trigonal ordered CsCeTe₀.₅S₁.₅ (space group No. 156) by hybrid DFT (HSE06) → calculated bandgap energy 2.02 eV
hexagonal Mn₄AuC₂As (space group No. 187) by DFT (r2SCAN) → calculated bandgap energy 0.00 eV
orthorhombic RbAg(HF₂)₂ (space group No. 23) by hybrid DFT (HSE06) → calculated bandgap energy 4.72 eV
hexagonal lanthanum manganese oxide (LaMnO₃) (space group No. 194) by hybrid DFT (HSE06) → calculated bandgap energy 0.97 eV [measured: LaMnO3 (perovskite, Pnma): band gap 1.1 eV]
orthorhombic K₂CaCuCl₅ (space group No. 36) by r2SCAN+rVV10 → calculated bandgap energy 2.74 eV
tetragonal SrDy₂Al₂O₇ (space group No. 139) by hybrid DFT (HSE06) (remark: 4f levels left out) → calculated bandgap energy 5.52 eV
monoclinic Tl₃Pb₂US₆ (space group No. 12) by hybrid DFT (HSE06) → calculated bandgap energy 2.36 eV
monoclinic Mg₅Ag₂ (space group No. 15) by DFT (r2SCAN) → calculated bandgap energy 0.00 eV